Simulation summary

When an ordered monolayer of the phosphonic acid C8H19O3P (R-PO(OH)2 → RPO3H* + H*, R = octyl, H* on a surface anion) on bare α-Al2O3(0001) (5.11 molecules per nm², 1 per cell) is calculated with rev-vdW-DF2 (remark: this kind of calculation missed its lab check; protons moved, so the layer isn't quite the equation's product; includes a rearrangement of the surface), the monolayer thickness (from the uncoated surface's top atom to the molecules', not counting H) is 11.7 Å.

We ran transition-state theory on CCSD(T)//PBE0-D3(BJ) on the gas-phase reaction SbH2(NHtBu) → SbH + tBuNH2 (remark: not checked against measurements; the products need a change of spin) and found that its log10 of the high-pressure rate constant in s⁻¹ (200 °C) is -5.8, its log10 of the high-pressure rate constant in s⁻¹ (300 °C) is -2.5 and its log10 of the high-pressure rate constant in s⁻¹ (400 °C) is -0.2.

When the gas-phase reaction Sn(OEt)4 + HF → SnF(OEt)3 + EtOH is calculated with ωB97M(2)//PBE0-D3(BJ) (remark: not checked against measurements), the reaction enthalpy at 298 K is -26.4 kJ/mol.

When the second transition state in the aqueous cleavage of the In-O bond of In(OH)2(H2O)-OGa(OH)2(H2O) (a cluster model of an oxide of In, Ga, Zn or Sn, such as IGZO or ITO) by HCl (3 further explicit waters, etchant at 1 mol/L, its parts already together, a path on which the metal first binds the new group; at this point: In-O breaks) is calculated with B3LYP-D4/C-PCM, the In-O distance (bond to the leaving group) is 2.946 Å and the magnitude of the imaginary frequency is 127 cm-1.

When a 6-atom Au cluster on Si(111), with one CH3 on each top Si atom (lowest form found, unreacted with the surface) is calculated with rev-vdW-DF2 (remark: the same calculation in r2SCAN+rVV10 missed its lab check; may include a change of the surface itself), the binding energy per atom against isolated adatoms (positive if bound) is 1.66 eV.

We ran PBE0-D3(BJ) on gaseous BMeCl2 and found that its B-C distance (centre to ligand) is 1.551 Å, its B-Cl distance (centre to ligand) is 1.751 Å, its intrinsic atomic orbital charge on the central B is 0.25 e and its Bader charge on the central B is 2.04 e.

We ran r2SCAN+rVV10 on (Mg, Sn)-codoped w-GaN with Mg on 25% and Sn on 25% of cation sites (zero external stress, random alloy modelled by one Ga24Mg12Sn12N48 SQS) and found that its mean Born effective charge of N (perpendicular to c) is -2.61 e and its mean Born effective charge of N (along c) is -2.75 e.

We ran HSE06 on Se on As's site in CuAu-ordered GaAlAs2 in P-4m2 (an ordered alloy) (remark: this method missed its lab check) and found that its highest stable charge is 1 e and its lowest stable charge is 0.00 e.